[HSE06 ΔSCF on r2SCAN+rVV10 geometries] amorphous HfO2 with 6.7 F per nm², Cl atom (in Cl3Si; bonded to Si; one of 3 alike) of reacted SiCl4 (split into Cl3Si (on O) and Cl (on Hf)), coverage 0.84 per nm² (remark: not checked against measurements; one small patch, and a learned potential made the glass; the surface is metastable, as it has a lower form; other products may be lower): core-level Cl 2p3/2 binding-energy shift (relative to Cl bonded to Si in gaseous SiCl4) = -1.07 eV
[PBEsol ΔSCF on r2SCAN+rVV10 geometries] hydroxylated (-111) face of monoclinic-phase ZrO2 bearing 4.5 bridging OH groups per square nanometer, Cl atom (bonded to Zr of the surface) of intact adsorbed Si2Cl6, coverage 0.75 × 10¹⁴ cm⁻² (remark: not checked against measurements; partly dissociated, with a bond stretched by over 18%; a bond of the surface opens): core-level Cl 2p3/2 binding-energy shift (relative to Cl bonded to Si in gaseous Si2Cl6) = -3.25 eV
[RPBE ΔSCF on r2SCAN+rVV10 geometries] bare Ta(110), Cl atom (bonded to 3 Ta of the surface) of the adsorbed product of the step SiH2Cl2 → SiH2Cl* + Cl*, coverage 0.81 per nm² (remark: not checked against measurements; the product may have lower forms): core-level Cl 2p3/2 binding-energy shift (relative to Cl bonded to Si in gaseous SiH2Cl2, after adding the adsorbate-free surface's work function) = -1.98 eV